Calculated properties

| formula | case | functional | remark | most stable defect charge state with the Fermi energy at the amorphous InGaZn$_{4}$O$_{7}$ valence-band edge [e] | q at E$_{F}$ = E$_{CBM}$ of amorphous InGaZn$_{4}$O$_{7}$ [e] |
|---|---|---|---|---|---|
| interstitial N near the a-HfO$_{2}$/a-InGaZn$_{4}$O$_{7}$ interface | 0.6 Å into the amorphous HfO2 from interface 2, bonded to 3 O at charge +5, bonded to 1 Hf + 1 In + 1 O + 1 Zn at charge -1 | DFT-HSE06 | one site in one model; shallow levels aren't counted; includes a wider rearrangement of the stack; the defect moves or rebonds away from this site; its depth differs with its charge | 5 | -1 |